Calculated properties

When Ag3CuSe2 (R32, rhombohedral) ((11-20) in-plane biaxial strain of -1.5%) is calculated with r²SCAN, the cell parameter along the c axis is 8.218 angstrom, the volumetric mass density is 7.177 g cm⁻³, the avg. NN distance rNN is 2.506 angstrom, the shortest Se–X distance (X in the first shell) is 2.286 angstrom, the distance from selenium to the furthest atom in its first coordination sphere is 2.286 angstrom and the relative change in the (11-20) interplanar spacing is 2.104 %. Experimentally, unstrained Ag1.5Cu0.5Se (alloy, fcc, Fm-3m) has a density of 7.9 g/cm³ (573 K, X-ray diffraction). We ran r²SCAN on In2Al3P5 (R3m, rhombohedral) ((10-10) in-plane biaxial strain of -1.5%) and found that its cell parameter along the c axis is 48.26 angstrom, its volumetric mass density is 3.505 g cm⁻³, its avg. NN distance rNN is 2.390 angstrom, its shortest P–X distance (X in the first shell) is 2.331 angstrom, its distance from phosphorus to the furthest atom in its first coordination sphere is 2.532 angstrom and its relative change in the (10-10) interplanar spacing is 1.065 %. When 4Hb-TaS2 (+3% strain applied along the [1-100] axis) is calculated with r2SCAN+D3(BJ), the cell parameter along the c axis is 23.69 angstrom, the volumetric mass density is 6.949 g cm⁻³, the avg. NN distance rNN is 2.466 angstrom, the shortest S–X distance (X in the first shell) is 2.461 angstrom, the distance from sulfur to the furthest atom in its first coordination sphere is 2.500 angstrom and the average Poisson strain is -0.619 %. Experimentally, unstrained TaS2 (4Hb, P63/mmc) has a = 3.332, c = 23.62 Å. Experimentally, unstrained TaS2 (phase not stated) has a density of 6.86 g/cm³. We ran r²SCAN on Ni2Al3 (I4/mmm) (+2.4% uniaxial strain along [100]) and found that its cell parameter along the c axis is 14.07 angstrom, its volumetric mass density is 5.277 g cm⁻³, its avg. NN distance rNN is 2.462 angstrom, its shortest Al–X distance (X in the first shell) is 2.439 angstrom, its distance from aluminum to the furthest atom in its first coordination sphere is 3.037 angstrom and its average Poisson strain is -0.992 %. In the lab, unstrained Ni2Al3 (P-3m1) shows a density of 4.9 g/cm³. We ran r²SCAN on Cu4O3 (I41/amd) (-0.75% uniaxial strain along [100]) and found that its cell parameter along the c axis is 9.880 angstrom, its volumetric mass density is 6.076 g cm⁻³, its avg. NN distance rNN is 1.859 angstrom, its shortest Cu–X distance (X in the first shell) is 1.826 angstrom, its distance from copper to the furthest atom in its first coordination sphere is 1.980 angstrom and its average Poisson strain is 0.186 %. In the lab, unstrained Cu4O3 (paramelaconite, I41/amd) shows a = 5.837, c = 9.932 Å. In the lab, unstrained Cu4O3 (paramelaconite, tetragonal, I41/amd) shows a density of 6.04 g/cm³. When In2Ga3Al2P7 (R3m, rhombohedral) (-1.5% strain applied along the [1-100] axis) is calculated with r²SCAN, the cell parameter along the c axis is 68.06 angstrom, the volumetric mass density is 3.888 g cm⁻³, the avg. NN distance rNN is 2.378 angstrom, the shortest Ga–X distance (X in the first shell) is 2.349 angstrom, the distance from gallium to the furthest atom in its first coordination sphere is 2.399 angstrom and the average Poisson strain is 0.366 %. When CsHgTlCl6 (P312) (+3% uniaxial strain along [11-20]) is calculated with HSE06, the cell parameter along the c axis is 7.712 angstrom, the volumetric mass density is 3.869 g cm⁻³, the avg. NN distance rNN is 2.700 angstrom, the shortest Hg–X distance (X in the first shell) is 2.626 angstrom, the distance from mercury to the furthest atom in its first coordination sphere is 2.796 angstrom and the average Poisson strain is -1.316 %. When Sb2Te3 (R-3m, rhombohedral) ((10-10) in-plane biaxial strain of +0.75%) is calculated with r2SCAN+D3(BJ), the cell parameter along the c axis is 59.35 angstrom, the volumetric mass density is 6.567 g cm⁻³, the avg. NN distance rNN is 3.015 angstrom, the shortest Sb–X distance (X in the first shell) is 2.972 angstrom, the distance from antimony to the furthest atom in its first coordination sphere is 3.195 angstrom and the relative change in the (10-10) interplanar spacing is -0.735 %. Experiment gives unstrained Sb2Te3 (tetradymite, R-3m) a density of 6.44 g/cm³.